Simulation summary

Within CCSD(T)//PBE0-D3(BJ), the gas-phase reaction TiCp(OMe)3 + NH3 → TiCp(NH2)(OMe)2 + MeOH (remark: not checked against measurements) is found to have a heat of reaction at 298 K (ΔH, negative if exothermic) of 61.8 kJ/mol.

Sc_i in cubic Al3Sc (scandium trialuminide) in Pm-3m, No. 221 was studied in PBEsol (remark: the same calculation in r2SCAN missed its lab check on diffusion in compounds; its lowest form is Sc on Al's site plus Al interstitial), where its migration barrier equals 0.75 eV, its sum of defect formation energy and migration barrier, stoichiometric crystal at 300 °C equals 5.06 eV and its activated-state energy for the defect jump, measured from the unreconstructed structure equals 0.61 eV.

the reaction Ti(CH3)(Cp)* → Ti(CH3)* + (Cp)* on Al-terminated Al3Ti(110) was studied in RPBE//rev-vdW-DF2 (remark: the saddle has no imaginary mode on a rigid slab; a much lower path may exist; DFT didn't follow the whole path), where its Ea from the adsorbed reactant equals 1.62 eV.

Within DD-RSH-CAM, Hf_Si in α-silicon nitride in P31c, No. 159 (on the 6c site with 4 N neighbours at a mean 1.74 Å) (remark: this charge state isn't settled) is found to have a nearest-neighbour distance dNN of Hf (neighbour: N), charge +2 of 1.99 Å, an off-center displacement of Hf (charge state +2) of 1.65 Å, a nearest-neighbour distance dNN of Hf (neighbour: N), charge 0 of 1.98 Å, an off-center displacement of Hf (charge state 0) of 0.13 Å, a nearest-neighbour distance dNN of Hf (neighbour: N), charge -1 of 1.99 Å and an off-center displacement of Hf (charge state -1) of 0.28 Å.

Re_Si in alpha-quartz silica in P3221, No. 154 (net spin 4 μB at charge -1 and 3 μB at charge -2, in a metastable form at charge -1) was studied in HSE06 (remark: a lower electronic state was found; one vibration describes it poorly; such values missed their lab check), where its Huang–Rhys factor for lattice relaxation after the charge-state change -2 → -1, evaluated in charge state -1 equals 80, its effective phonon energy ħΩ in charge state -1, along the -1/-2 configuration coordinate equals 35 meV, its Huang–Rhys factor for lattice relaxation after the charge-state change -1 → -2, evaluated in charge state -2 equals 56, its effective phonon energy ħΩ in charge state -2, along the -1/-2 configuration coordinate equals 42 meV and its free-to-bound emission linewidth at 0 K (hole capture in charge state -2) equals 0.52 eV.

Within r2SCAN+rVV10, the reconstructed clean β-Ga2O3(010) surface after adsorption of 2.9 HCl molecules per nm² (1.37 nm² cell) is found to have a mean net atomic charge (Bader) of added Cl with 1 Ga neighbors of -0.61 e and a ⟨d(Cl–Ga)⟩ for added Cl bonded to 1 Ga of 2.158 Å.

Within PBEsol ΔSCF on r2SCAN+rVV10 geometries, an In atom (in C10H14InO4; bonded to 4 O, and to 2 O of the surface) of the adsorbed product of the step O-H* + In(acac)3 → O-In(acac)2* + Hacac on OH-terminated amorphous InGaZnO4 (6.9 OH nm⁻²) (coverage 0.86 per nm²) (remark: its lab check passed, but had no case like this; one small patch, and a learned potential made the glass; the surface is metastable, as it has a lower form; the product may have lower forms) is found to have an In 3d5/2 CLS relative to the substrate component of 0.54 eV.

the gas-phase dissociation Al(iPr)Cl2 → AlCl2 + iPr was studied in B2GP-PLYP-D3(BJ)//ωB97X-D3(BJ) (remark: not checked against measurements), where its bond dissociation energy (BDE) at 0 K equals 3.07 eV.

an isolated pair of neutral As and Nb atoms (lowest electronic state found, relative to the separate atoms) was studied in scalar-relativistic r2SCAN (remark: not checked against measurements), where its interaction energy ΔE_int at 1.3 Å equals 43.23 eV, its interaction energy ΔE_int at 1.4 Å equals 27.13 eV, its interaction energy ΔE_int at 1.5 Å equals 16.60 eV, its interaction energy ΔE_int at 1.6 Å equals 9.555 eV, its interaction energy ΔE_int at 1.8 Å equals 1.093 eV and its interaction energy ΔE_int at 2 Å equals -2.282 eV.

Within r2SCAN+rVV10, a free-standing (011) film of 8 cation layers cut from monoclinic (P21/c) HfO2 (with 3 × (O replaced by NH) on each face per 37 Å² cell) (remark: not checked against measurements) is found to have a mean bond length of N bound to 4 cations (inside the film) of 2.11 Å and a mean Bader charge of N bound to 4 cations (inside the film) of -1.64 e.

Within DD-RSH-CAM, N_i in wurtzite cadmium selenide (remark: a lower state may be missing; spin-orbit coupling matters here, and is left out; this method missed its lab check) is found to have a donor level (+/0) above Ev of 1.22 eV and a donor ionization energy (+/0) of 0.88 eV.

Within r2SCAN-D4//ωB97X-D3(BJ), the ionizing electron–molecule collision e + Au(OH) → OH + Au⁺ + 2e in the gas phase (remark: not checked against measurements) is found to have a thermochemical threshold at 0 K of 12.08 eV.

the gas-phase dissociative ionization e⁻ + MoCl4Br → MoCl4 + Br⁺ + 2 e⁻ was studied in B2GP-PLYP-D3(BJ)//ωB97X-D3(BJ) (remark: not checked against measurements), where its thermochemical threshold at 0 K equals 13.18 eV.

Within r2SCAN, one N atom replacing one O atom in amorphous In-Zn oxide (In:Zn atomic ratio 2:1) (charge +1, as N bonded to an O, with O bonded to Zn at 1.99 Å, In at 2.26 Å, In at 2.27 Å, and N bonded to In at 2.13 Å, In at 2.22 Å, In at 2.29 Å) (remark: a learned potential made the glass) is found to have an O–N bond distance of 1.486 Å, a harmonic frequency of the defect's highest localized mode with the host clamped of 832 cm⁻¹, a QTAIM charge of that O atom of -0.91 e and a QTAIM charge of that N atom of -0.83 e.

halite-type AlN with indium replacing 16.7% of the host cations (stress-free, one quasi-random Al40In8N48 cell) was studied in r2SCAN+rVV10 (remark: this method missed its lab check), where its energy above the wurtzite phase equals 488.6 meV per formula unit.

an adlayer of atomic N on Al/Ni-terminated NiAl(110) (0.94 nm² cell) was studied in r2SCAN+rVV10//rev-vdW-DF2 (remark: not checked against measurements), where its mean energy of formation per adsorbate from N2(g) at 1.1 per nm² equals -0.56 eV.

Within r2SCAN-D4/SMD//B3LYP-D4 with 12 explicit outer waters, the reaction [CaCl(H2O)6]⁺ ⇌ [CaCl(OH)(H2O)4] + H2O + H⁺ in aqueous solution (remark: the same calculation in ωB97M-V/SMD missed its lab check; the method's mean absolute error on like measurements is 2.6 log units; a species may have a lower form) is found to have a pKa (25 °C) of 9.8.

an O vacancy near the interface of amorphous Al2O3 on amorphous InGa3Zn2O8 (5.0 Å into the amorphous InGa3Zn2O8 from interface 1, at a site bonded to 2 Ga + 2 Zn) was studied in HSE06 (remark: one site in one model; includes a wider rearrangement of the stack; not converged with the cell's size; a lower structure may be missing; this method missed its lab check), where its effective correlation energy U for defect charge q = +1 equals -0.95 eV.

Within PBE0-D3(BJ)//ωB97X-D3(BJ), the dissociative (e,2e) ionization of gas-phase MoF2(NH2) to NH2⁺ and neutral MoF2 (remark: not checked against measurements) is found to have a thermochemical threshold at 0 K of 14.80 eV.

An O atom (bonded to 2 Ga and 1 Zn at 1.83 to 1.93 Å) in amorphous In-Ga-Zn oxide (In:Ga:Zn = 1:3:2) (defect-free, quenched sample 2) was studied in LAK on r2SCAN geometries (remark: such values missed their lab check; a learned potential made the glass), where its C_Q (e²qQ/h) of ¹⁷O equals 4.71 MHz.

Within r2SCAN+rVV10, a shorted capacitor of monoclinic (P21/c) ZrO2 (001) between Ti-ended TiN(111) electrodes (8 cation planes thick, clamped to the polar phase's lattice, twofold axis a along the polar phase's long axis, rock-salt TiN strained to fit the film, abrupt single-domain model, planes counted from an interface, mean of both sides) (remark: not checked against measurements) is found to have an average cation charge from Bader analysis in cation layer 1 of 2.01 e, an average cation charge from Bader analysis in cation layer 2 of 2.66 e, an average cation charge from Bader analysis in cation layer 3 of 2.67 e and an average cation charge from Bader analysis in cation layer 4 of 2.67 e.

Within B2GP-PLYP-D3(BJ)//ωB97X-D3(BJ), the gas-phase dissociative electron attachment e⁻ + CBrI2 → CBrI + I⁻ (remark: not checked against measurements) is found to have a thermochemical threshold at 0 K of -1.00 eV.

The reaction benzaldehyde → C7H5O* + H* (by C-H scission) on pristine Mo(110) (1.12 nm² cell, gas at 10 Pa) was studied in transition-state theory on r2SCAN+rVV10 (remark: this method missed its lab check on sticking probabilities; assumes that the H is carried off), where its log10 of net reaction events per site per second at 150 °C, disregarding competing reactions equals 4.4, its log10 of net reaction events per site per second at 250 °C, disregarding competing reactions equals 4.3, its log10 of net reaction events per site per second at 350 °C, disregarding competing reactions equals 4.3 and its log10 of net reaction events per site per second at 450 °C, disregarding competing reactions equals 4.3.

Within r2SCAN+rVV10, the rutile modification of TiO2 ((100) film clamped to the lattice of MoO2, space group C2, the ideal rutile cell's axes) (remark: not checked against measurements) is found to have a unit cell parameter a of 4.551 Å, a length of lattice vector b of 4.848 Å, a unit-cell edge length c of 2.781 Å and a volume per formula unit of 30.67 Å^3.

Within rev-vdW-DF2, the CHCHC(CHC)CHCH* + O* → CHCHC(CHC)CHC* + OH* step on the (111) surface of Ni is found to have a transition-state C–H bond length for the bond being broken of 1.44 Å, a length of the forming H-O bond in the transition state of 1.30 Å, a magnitude of the imaginary frequency at the transition state in the rigid-slab approximation of 1614 cm⁻¹, a q_ads(TS), net Bader charge of -1.93 e and an E_ZPE(TS) − E_ZPE(IS) of -0.12 eV.

Within PBEsol on r2SCAN geometries, slip by 1/3[-12-10] on (10-11) in Ru in P63/mmc (remark: not checked against measurements) is found to have an unstable SFE with out-of-plane relaxation only of 1805 mJ/m².

an O vacancy with 2 N in place of 2 O beside it near the interface of amorphous HfO2 on amorphous In2O3 (0.6 Å into the amorphous In2O3 from interface 1) was studied in HSE06 (remark: one site in one model; one charge is only metastable; the glass itself may hold the carrier; the defect moves or rebonds away from this site; includes a wider rearrangement of the stack; an unsure charge correction; this method missed its lab check), where its (+3/+2) charge transition level above the a-In2O3 VBM equals 2.36 eV.

the halfway point of 1/6[11-2] slip on the (111) plane in random fcc Cu0.5Au0.5 (without segregation) was studied in PBEsol on r2SCAN geometries (remark: not checked against measurements), where its generalized stacking fault energy (GSFE) equals 125 mJ/m².

the insertion reaction Ga(CH3)3 + SiF2 → Ga(SiF2CH3)(CH3)2 in the gas phase was studied in ωB97X-D3(BJ), where its Ga–C distance in the product (broken bond) equals 3.68 Å, its Mayer bond order of the broken Ga-C bond in the product equals 0.00, its d(Ga–Si) of the new bond in the product equals 2.41 Å, its Mayer bond order of the product's new gallium–silicon bond equals 0.90, its d(Si–C) of the new bond in the product equals 1.85 Å and its Mayer bond order of the product's new silicon–carbon bond equals 1.12.

Cl⁺ fragment ion production via e⁻ + CClBrI2 → CBrI2 + Cl⁺ + 2e⁻ in the gas phase was studied in r2SCAN-D4//ωB97X-D3(BJ), where its thermochemical threshold at 0 K equals 15.67 eV.

Within r2SCAN, interstitial C in tetragonal PbTiO3 in P4mm (remark: the spin is unsure; a lower state may be missing) is found to have an unpaired-electron count n_unp at a net charge of +4 of 0.0, an unpaired-electron count n_unp at a net charge of +2 of 0.0, an unpaired-electron count n_unp at a net charge of 0 of 0.0, an unpaired-electron count n_unp at a net charge of -1 of 1, an unpaired-electron count n_unp at a net charge of -2 of 0.0 and a C local moment for q = -1 (PAW sphere) of 0.25 Bohr magnetons.

an isolated Cu⁰–Rh⁰ atom pair (lowest electronic state found, relative to the separate atoms) was studied in scalar-relativistic Hartree-Fock (remark: not checked against measurements), where its interaction energy ΔE_int at 0.3 Å equals 8270.2 eV, its interaction energy ΔE_int at 0.35 Å equals 5556.2 eV, its interaction energy ΔE_int at 0.4 Å equals 3846.8 eV, its interaction energy ΔE_int at 0.45 Å equals 2758.4 eV, its interaction energy ΔE_int at 0.5 Å equals 2024.4 eV and its interaction energy ΔE_int at 0.6 Å equals 1053.6 eV.